| crystal | system | method | remark | result |
|---|---|---|---|---|
| Cl–Rb pair (neutral atoms, isolated) | classical trajectories on the repulsive branch of the lowest potential curve found, at the stated c.m. energy | scalar-relativistic Hartree-Fock | not checked against measurements | momentum transfer cross-section σmt at a collision energy of 100 eV 4.34 Å²; momentum transfer cross-section σmt at a collision energy of 300 eV 2.49 Å²; momentum transfer cross-section σmt at a collision energy of 1000 eV 1.17 Å²; momentum transfer cross-section σmt at a collision energy of 3000 eV 0.555 Å² |
| Mg–Au pair (neutral atoms, isolated) | classical trajectories on the repulsive branch of the lowest potential curve found, at the stated c.m. energy | scalar-relativistic PBE0 | not checked against measurements | momentum transfer cross-section σmt at a collision energy of 100 eV 3.94 Å²; momentum transfer cross-section σmt at a collision energy of 300 eV 2.39 Å²; momentum transfer cross-section σmt at a collision energy of 1000 eV 1.23 Å²; momentum transfer cross-section σmt at a collision energy of 3000 eV 0.616 Å² |
| an isolated pair of neutral Ti and Sn atoms | lowest electronic state found, classical scattering by the repulsive part of the potential, by centre-of-mass energy | scalar-relativistic r²SCAN | not checked against measurements | momentum transfer cross-section σmt at a collision energy of 100 eV 4.58 Å²; momentum transfer cross-section σmt at a collision energy of 300 eV 2.75 Å²; momentum transfer cross-section σmt at a collision energy of 1000 eV 1.43 Å²; momentum transfer cross-section σmt at a collision energy of 3000 eV 0.734 Å² |
| an isolated pair of neutral P and W atoms | lowest electronic state found, classical scattering by the repulsive part of the potential, by centre-of-mass energy | scalar-relativistic MP2 | not checked against measurements; less sure, as one determinant describes the pair poorly | momentum transfer cross-section σmt at a collision energy of 100 eV 3.98 Å²; momentum transfer cross-section σmt at a collision energy of 300 eV 2.46 Å²; momentum transfer cross-section σmt at a collision energy of 1000 eV 1.29 Å² |